Computed values

Task: estimate the r2SCAN meta-GGA result for Co$_3$Ir$_5$ (space group C2/c, #15).
Answer: density of states at the Fermi energy including spin-orbit interaction 0.94 per eV per atom and SOC-corrected cohesive energy 5.69 eV per atom

Task: estimate the r2SCAN meta-GGA result for Ca$_2$Ir$_2$In (space group C2/c, #15).
Answer: density of states at the Fermi energy including spin-orbit interaction 0.66 per eV per atom

Task: estimate the r2SCAN meta-GGA result for La$_4$Ag$_2$Au$_3$ (space group C2/m, #12).
Answer: density of states at the Fermi energy including spin-orbit interaction 0.80 per eV per atom

Task: estimate the r2SCAN meta-GGA result for Ba$_2$IrZn$_2$ (space group C2/m, #12).
Answer: density of states at the Fermi energy including spin-orbit interaction 0.53 per eV per atom

Q: What does r2SCAN meta-GGA give for HfNb$_2$Si (space group Cmcm, #63)?
A: The density of states at the Fermi energy including spin-orbit interaction is 0.77 per eV per atom and the SOC-corrected cohesive energy is 6.35 eV per atom.

Q: What does r2SCAN+rVV10 give for BiSb (space group P2/m, #10)?
A: The density of states at the Fermi energy including spin-orbit interaction is 0.07 per eV per atom.

Q: What does r2SCAN meta-GGA give for Pt$_2$Cu$_5$Ga (space group Pbam, #55)?
A: The density of states at the Fermi energy including spin-orbit interaction is 0.22 per eV per atom.

Q: What does r2SCAN meta-GGA give for Sc$_5$Mg$_2$Rh$_2$Au (space group P4/mbm, #127)?
A: The density of states at the Fermi energy including spin-orbit interaction is 0.88 per eV per atom.

Task: estimate the r2SCAN meta-GGA result for Ti5Ir4Pt (space group P4/mmm).
Answer: density of states at the Fermi energy including spin-orbit interaction 0.81 per eV per atom and SOC-corrected cohesive energy 6.33 eV per atom

Q: What does r2SCAN+rVV10 give for La$_3$YBi$_5$ (space group P6$_3$/mcm, #193)?
A: The density of states at the Fermi energy including spin-orbit interaction is 0.34 per eV per atom.

Q: What does r2SCAN meta-GGA give for Sr$_2$NiCu$_3$Sn$_4$ (space group P$\bar{4}$m2, #115)?
A: The density of states at the Fermi energy including spin-orbit interaction is 0.44 per eV per atom.

Q: What does r2SCAN+rVV10 give for Y$_6$GaBi$_2$ (space group P$\bar{6}$2m, #189)?
A: The density of states at the Fermi energy including spin-orbit interaction is 0.71 per eV per atom.